Computed values

Within r²SCANh, orthorhombic CdZn₃S₃Se [Amm2] is found to have a calculated max. energy gap near E_F of 2.212 eV and a calculated energy gap between occupied and unoccupied states of 2.212 eV.
Br substituting for Te (site 3 of 3) in ZrTe3 [P21/m] (1 in 24) was studied in r2SCAN (remark: doubtful), where its near-Fermi-level density of states (DOS, window half-width ≈ 0.4 eV) equals 0.242 states/eV per atom.
Within vdW-DF3-opt1, the (110) surface of TaNbW2 [P4/mmm] (6.8 Å film) (remark: doubtful: it includes the strain energy of another functional's geometry) is found to have a surface energy γ of 3.19 J/m2.
A (112̄0)-oriented surface of rhombohedral Ru₂PtNiAl₄ [R3̄m] (10.5 Å thick film) was studied in rev-vdW-DF2, where its work function φ equals 5.07 eV.
In7Ag [P-6m2] was studied in PET-OMat-S (machine-learned potential), where its V/N equals 26.3 Å³/atom.
Within r2SCAN, neutral vanadium on the Pt site (site 5 of 5) in tetragonal TaVPt₁₄ [P4/mmm] (32-atom cell, chemical potentials of the pure elements) (remark: doubtful) is found to have a ΔE_f of -1.62 eV.
Within r2SCAN, trigonal Ta₆CoSn₂ [P31m] is found to have a cell length a of 7.355 angstrom and a unit cell dimension c of 3.450 angstrom.
A (010)-oriented surface of orthorhombic Cu₂SiSe₃ [Imm2] (11.5 Å thick film) was studied in r2SCAN, where its VBM depth below vacuum equals 4.52 eV.
Within r²SCAN+rVV10, Ru substituting for Te in α-TeO2 [P41212] (1 in 8) (remark: doubtful: differences from other cells or methods may come from unequal k-meshes, smearings or other settings) is found to have a largest local magnetic moment (spin contribution) of 1.262 Bohr magnetons.
A (100)-oriented surface of tetragonal InAl₄Sb₅ [I4̄m2] (4.4 Å thick film) was studied in PBEsol, where its surface energy γ equals 0.50 J/m2.
A (112̄0)-oriented surface of trigonal NaIrS₂ [P3̄m1] (7.3 Å thick film) was studied in LDA, where its electron affinity χ equals 4.48 eV.
A (100)-oriented surface of tetragonal PtNi₃ [I4/mmm] (5.4 Å thick film) was studied in HSEsol (remark: doubtful: the cells may be in different spin or electronic states, so their differences needn't come from the stated change), where its near-Fermi-level density of states (DOS, window half-width ≈ 0.2 eV) equals 0.250 states/eV per atom, its spin polarization around the Fermi energy equals -10.22 % and its largest local magnetic moment (spin contribution) equals 1.216 Bohr magnetons.